DFT results

| formula | space group | functional | ΔH_f [eV per atom] | expt. |
|---|---|---|---|---|
| rhombohedral GaGeTe₃ | R3m, no. 160 | r²SCAN+D4 | -0.14 | - |
| sulvanite-type Cu3VTe4 | P-43m | r²SCAN+rVV10 | -0.28 | - |
| rhombohedral Bi₂VTe₄ | R-3m, no. 166 | r²SCAN+rVV10 | -0.33 | - |
| cubic ordered Hg₀.₇₅Cd₀.₂₅O | P-43m, no. 215 | r2SCAN | -0.44 | - |
| hexagonal MoSi | P-6m2, no. 187 | r2SCAN | -0.26 | - |
| rhombohedral LiTaO₂ | R3m, no. 160 | r2SCAN | -2.56 | - |
| Ca4ZnSi7 | P3m1 | r2SCAN | -0.43 | - |
| tetragonal Ti₆ReN₄ | I4/mmm, no. 139 | PBEsol | -1.52 | - |
| tetragonal Tl₄PbTe₃ | I4/mcm, no. 140 | r²SCAN+rVV10 | -0.39 | - |
| Ca2FeNiH6 | Fm-3m | r2SCAN | -0.43 | - |
| Fe2Ga3N5 | Cmc21 | r2SCAN | -0.39 | - |
| Bi4MoTeO12 | P21 | r2SCAN | -1.48 | - |
| CoNiAs4 | P21/c | r2SCAN | -0.28 | - |
| monoclinic Rb₃Y₂ScSe₆ | C2/m, no. 12 | r2SCAN | -1.97 | - |
| WC-type WN | - | r2SCAN | -0.15 | formation enthalpy -24.5 kJ/mol, or -0.127 eV/atom (δ, WC-type, 298 K) |
| rhombohedral GaSiAsSe | R3m, no. 160 | r2SCAN | -0.39 | - |
| orthorhombic CsNi₂CoO₆ | Cmcm, no. 63 | r²SCAN+U | -1.16 | - |
| monoclinic CaLa₅ | C2/m, no. 12 | r2SCAN | 0.01 | - |
| triclinic Ag₂CuVO₄ | P1, no. 1 | r²SCAN+rVV10 | -1.32 | - |
| cubic Co₃Ge | Fm-3m, no. 225 | r2SCAN | -0.02 | - |
| cubic Hf₆InSb | Pm-3, no. 200 | r2SCAN | -0.22 | - |
| rhombohedral Li₄Te | R-3m, no. 166 | r²SCAN+rVV10 | -0.62 | - |
| L10 NiPd | - | r2SCAN | 0.04 | - |
| triclinic BaSr₂Ge₃O₉ | P-1, no. 2 | HSE06 | -2.39 | - |
| trigonal La₂BiFe₃O₉ | P3c1, no. 158 | r²SCAN+U | -2.39 | - |
| NiGe2 | Fm-3m | PBEsol | -0.23 | - |
| monoclinic AlBS₃ | C2/m, no. 12 | r2SCAN | -0.82 | - |
| orthorhombic Na₅AgP₂ | Pmn2₁, no. 31 | r2SCAN | -0.42 | - |
| MgRuSn4 | I4/mcm | r2SCAN | -0.17 | - |
| triclinic Sn(NH₃)BrCl | P1, no. 1 | rev-vdW-DF2 | -0.66 | - |
| orthorhombic VP₂O₇ | Fdd2, no. 43 | r²SCAN+U | -2.43 | - |
| MnTe | P4/nmm | r²SCAN+rVV10 | -0.57 | MnTe (P63/mmc): formation enthalpy -108.7 kJ/mol (298 K) |